magnesium vanadium boride (MgVB$_{14}$) (space group Imma) was studied in r2SCAN, where its volume equals 7.7 Å³/atom.

Within r2SCAN, MgGaAl (space group P-6m2) is found to have an interband ε2 (3 eV) of 11 and an interband ε2 (5 eV) of 2.0.

intermetallic MgFeRhIr (space group F-43m) was studied in r2SCAN, where its colour CIELAB (L*) equals 82, its colour CIELAB (a*) equals 1, its colour CIELAB (b*) equals 0.00 and its colour CIELAB (C*) equals 1.

Within HSE06, calcium plutonium titanium nitride (Ca$_4$Pu$_3$TiN$_8$) (space group R-3m) is found to have a computed band gap of 0.65 eV.